According to ωB97M-V/SMD//B3LYP-D4 with no outer waters, aqueous [Ru(C2O4)2(H2O)2]²⁻ (octahedral, singlet, ligand bound by 4 carboxyl O; ligand, in any protonation state: oxalate) has a smallest Wiberg bond index for carboxy O atoms bound to Ru of 0.32, a highest WBI among the bonds from Ru to the ligand's carboxyl O atoms of 0.35 and a Wiberg bond index between ruthenium and the aqua ligand of 0.25.